[LAK ΔSCF on r2SCAN geometries] amorphous InGaZnO_x (In/Ga/Zn molar ratio 5/1/6), random atom, defect-free (remark: not checked against measurements; a learned potential made the glass): core-level O 1s binding-energy shift (relative to its element's mean in the defect-free film, mean over the 10 sites where it's bonded to 3 In and 1 Zn) = -0.13 eV, core-level O 1s binding-energy shift (relative to its element's mean in the defect-free film, mean over the 3 sites where it's bonded to 4 In) = 0.07 eV, core-level O 1s binding-energy shift (relative to its element's mean in the defect-free film, mean over the 5 sites where it's bonded to 1 In, 1 Ga and 2 Zn) = 0.26 eV, core-level O 1s binding-energy shift (relative to its element's mean in the defect-free film, mean over the 3 sites where it's bonded to 1 In and 2 Zn) = -0.43 eV, core-level O 1s binding-energy shift (relative to its element's mean in the defect-free film, mean over the 7 sites where it's bonded to 1 In and 3 Zn) = 0.09 eV, core-level O 1s binding-energy shift (relative to its element's mean in the defect-free film, mean over the 3 sites where it's bonded to 4 Zn) = -0.17 eV
[LAK on r2SCAN geometries] amorphous indium-zinc oxide (5:1 In:Zn), Zn atom (bonded to 4 O; to 5 O without the defect; 3.16 Å from the defect) at an O vacancy holding one H (charge -1; as H on metal; the missing O was bonded to 4 In; nearest metals In at 2.0 Å, In at 2.2 Å, In at 2.3 Å, In at 2.4 Å and Zn at 3.3 Å) (remark: such values missed their lab check; a learned potential made the glass; it may ionize in a larger cell; metals trap two of the electrons, and in HSE06 such forms are almost never as stable as charge +1): quadrupole coupling C_Q of ⁶⁷Zn = 43.1 MHz